{"compound": "Si0.5Ge0.5(100)-2×1 with one H saturating the dangling bond of each dimer atom", "system": "etch step (*Ge)(*Si)(*SiH)GeH + F2(g) → (*Si)(*SiH)GeHF + *GeF (F2 breaking the Ge-Ge back bond), reactive Ge (initial bond lengths to H, Si, Si, Ge of 1.54, 2.40, 2.46, 2.44 Å), scission of the 2.44 Å bond, 1.22 nm² supercell", "method": "r²SCAN+rVV10", "remark": "one random arrangement of the alloy", "product-state Ge-F distance, shorter of the two newly formed bonds [angstrom]": 1.79, "length of the longer of the two newly formed Ge-F bonds in the product [angstrom]": 1.82}
{"compound": "Ge(111) with every top Ge atom bearing a single H", "system": "etch step (*Ge)3GeCl + HF(g) → (*Ge)2GeClF + *GeH (HF breaking the Ge-Ge back bond), A = 1.25 nm² per surface cell", "method": "r²SCAN+rVV10", "product-state length of the new Ge-F bond [angstrom]": 1.77, "product-state length of the new Ge-H bond [angstrom]": 1.55}